{"formula": "BN", "sg": "P63/mmc", "xc": "r2SCAN+rVV10 and r2SCAN", "orientationally averaged clamped-ion permittivity": 3.64, "measured": "electronic permittivity = 4.95 (hexagonal, in the basal plane, 300 K)"}